- monoclinic HfO2(010) sandwiched between W(110) electrodes with 5.6 additional O atoms/nm², O atom (bonded to 2 Hf at 2.00 to 2.06 Å and 1 W at 2.01 Å; 1.9 Å into the monoclinic HfO2(010) from the electrode's outer plane) in a stack: PBEsol ΔSCF on r2SCAN geometries (remark: atoms' shifts narrowly missed their lab check; one small model of the interface; the shift's zero is unsure by a few tenths of an eV) O 1s BE shift (reference: mean peak position in monoclinic HfO2(010), 3–5.5 Å from the metal) -0.53 eV, initial-state contribution to the O 1s core-level shift relative to the mean line position 3 to 5.5 Å from the metal in monoclinic HfO2(010) -0.14 eV, final-state relaxation contribution to the O 1s XPS chemical shift from the average peak position 3 to 5.5 Å away from the metal in monoclinic HfO2(010) -0.39 eV
- amorphous indium gallium oxide with an atomic In:Ga ratio of 1:1, O atom (neighbours In at 2.08 Å (which has 5 O), In at 2.09 Å (5 O), In at 2.14 Å (6 O); 2.43 Å from the defect) at an O vacancy holding one H (charge +1; as H on metal; the missing O was bonded to 3 In and 1 Ga; nearest metals Ga at 1.9 Å, In at 2.2 Å, In at 2.5 Å, In at 2.8 Å and In at 3.2 Å): r2SCAN ΔSCF (remark: not checked against measurements; a learned potential made the glass; without the cell's charged background, about 0.2 eV higher per unit of positive charge) O 1s core-level binding energy shift relative to the O average in the defect-free film -0.32 eV
- alpha-Al2O3 in R-3c, rhombohedral, lead substituting for aluminum, charge -1, atom: O with 3 Al at 1.78 to 1.89 Å, 1 Pb at 2.19 Å and 1 O at 2.28 Å, 2.2 Å from the defect: r2SCAN ΔSCF (remark: such values missed their lab check) O 1s core-electron binding energy shift (ΔCEBE) relative to the pristine lattice -1.40 eV, O 1s BE shift due to initial-state effects, relative to the perfect lattice -1.16 eV, final-state relaxation contribution to the O 1s BE shift from the perfect-lattice value -0.24 eV
- zinc-blende GaAs in F-43m, cubic, oxygen substituting for arsenic complexed with oxygen substituting for arsenic, charge +2, atom: O with 3 Ga at 1.98 to 2.03 Å, part of the defect: HSE06 ΔSCF on r2SCAN geometries (remark: such values missed their lab check; one k-point can split like atoms by about 0.3 eV) ΔE_B(O 1s) relative to O_As (q = +1) 0.22 eV
- low-density a-InGaZnO4 (ρ = 5.24 g/cm³), O atom (of those within 4 Å) whose 1s level changes most at an O vacancy holding one H (charge -1; with two electrons trapped on metals): HSE06 ΔSCF on r2SCAN geometries (remark: not checked against measurements; a learned potential made the glass; without the cell's charged background, about 0.2 eV higher per unit of positive charge; some sites may ionize in a larger cell; some sites include a lasting rearrangement of the glass; most sites are probably less stable than at charge +1) O 1s XPS binding-energy shift from the element's mean in the defect-free film (24-site average) -0.27 eV, lowest O 1s core-level shift among 24 sites, relative to the mean O 1s binding energy of the defect-free film -1.12 eV, E_b(O 1s, highest of 24 sites) − E_b(O 1s, defect-free film mean) 0.47 eV, average O 1s BE shift for the 3 sites with 2 Ga and 1 Zn nearest neighbors (vs. the O mean in the defect-free film) -0.28 eV, average O 1s BE shift for the 3 sites with 2 In and 1 Ga nearest neighbors (vs. the O mean in the defect-free film) -0.19 eV, average O 1s BE shift for the 3 sites with 1 In and 2 Ga nearest neighbors (vs. the O mean in the defect-free film) -0.28 eV
- cuprite Cu2O, hydrogen at an interstitial site complexed with hydrogen at an interstitial site, charge 0, atom: O with 1 H at 0.98 Å and 2 Cu at 1.81 to 1.90 Å, 1.0 Å from the defect: PBEsol ΔSCF on r2SCAN geometries (remark: such values missed their lab check) O 1s core-electron binding energy shift (ΔCEBE) relative to the pristine lattice 0.19 eV
- amorphous In-Ga-Zn oxide (In:Ga:Zn = 1:1:4), O atom (neighbours Ga at 1.82 Å (which has 4 O), Zn at 1.94 Å (4 O), Zn at 2.02 Å (4 O); 2.57 Å from the defect) at interstitial H (charge -1; as H on metal; nearest metals Zn at 1.6 Å, Zn at 1.8 Å, In at 2.9 Å, Zn at 3.0 Å and In at 3.3 Å): LAK ΔSCF on r2SCAN geometries (remark: not checked against measurements; a learned potential made the glass; usually not the lowest form at this charge; without the cell's charged background, about 0.2 eV higher per unit of positive charge) O 1s core-level binding energy shift relative to the O average in the defect-free film -0.48 eV
- a-Al2O3 on a-InGa3Zn2O8, O atom (bonded to 1 H at 0.97 Å, 1 Ga at 1.86 Å and 1 In at 2.31 Å; bonded to the added H; 3.8 Å into the amorphous InGa3Zn2O8 from the interface) at a Ga vacancy with added 2 H (charge -1; 2.4 Å into the amorphous InGa3Zn2O8 from the interface) in a stack: PBEsol ΔSCF on HSE06 geometries (remark: atoms' shifts narrowly missed their lab check; one small model of the interface; includes a wider rearrangement of the stack) ΔE_B(O 1s) referenced to the average line position inside the a-InGa3Zn2O8 layer without the defect 0.71 eV, initial-state term of the O 1s XPS chemical shift, measured from the mean peak position within the amorphous InGa3Zn2O8 layer of the model without the defect 0.01 eV, screening contribution to the O 1s binding-energy shift with respect to the average inside the a-InGa3Zn2O8 without the defect 0.70 eV
- m-phase HfO2(001) on an amorphous SiO2 layer, O atom (bonded to 1 Si at 1.66 Å and 1 Hf at 1.98 Å with an angle of 104°; 2.1 Å from the defect's centre; 0.7 Å into the amorphous SiO2 from the interface) at interstitial H (charge -1; 2.3 Å into the amorphous SiO2 from the interface) in a stack: PBEsol ΔSCF on HSE06 geometries (remark: atoms' shifts narrowly missed their lab check; one small model of the interface; includes a wider rearrangement of the stack; atoms move off their sites; includes this model's interface dipole) O 1s core-level shift relative to the mean binding energy inside the defect-free monoclinic HfO2 -1.34 eV, initial-state part of the O 1s XPS chemical shift, measured from the mean line position within the monoclinic HfO2 with the defect absent -1.87 eV, O 1s final-state shift relative to the mean line of the defect-free monoclinic HfO2 interior 0.53 eV
- adsorbate-free CoSi2(111) cut to expose an intact Si-Co-Si sandwich layer, O atom (in OS; bonded to S, and to Si of the surface) of reacted SOCl2 (split into OS (on Co and Si) and 2 × Cl (on Co and Si)), coverage 0.91 per nm²: r2SCAN ΔSCF on r2SCAN+rVV10 geometries (remark: not checked against measurements; other products may be lower) O 1s XPS chemical shift referenced to O bonded to S in the free SOCl2 molecule after addition of the adsorbate-free surface's work function -3.01 eV, O 1s initial-state shift vs. S-bound O in SOCl2(g), adsorbate-free surface work function added 0.15 eV, final-state component ΔE_final of the O 1s shift from O bonded to S in SOCl2 gas, after addition of the work function of the surface without adsorbate -3.16 eV
- amorphous In-Ga-Zn-O (In:Ga:Zn = 3:1:2), O atom (neighbours Zn at 1.90 Å (which has 4 O), In at 2.05 Å (5 O), In at 2.08 Å (6 O)), defect-free, quenched sample 7: r2SCAN ΔSCF (remark: not checked against measurements; a learned potential made the glass) O 1s core-level binding energy shift relative to the O average in the defect-free film -0.22 eV
- a-Al2O3 on a-InGaZnO4, O atom (bonded to 3 Al at 1.77 to 1.80 Å; 2.7 Å from the defect's centre; 1.5 Å into the amorphous Al2O3 from the interface) at an O vacancy with added N (charge +1; 0.1 Å into the amorphous InGaZnO4 from the interface) in a stack: HSE06 ΔSCF (remark: atoms' shifts narrowly missed their lab check; one small model of the interface; includes a wider rearrangement of the stack; the band offset between the layers probably has the wrong sign) ΔE_B(O 1s) referenced to the average line position inside the a-InGaZnO4 layer without the defect 1.81 eV